Calculated properties

We ran isotropic Eliashberg theory in PBEsol on CsCl-type LiHg and found that its superconducting transition temperature from isotropic Eliashberg theory is 0.9 K.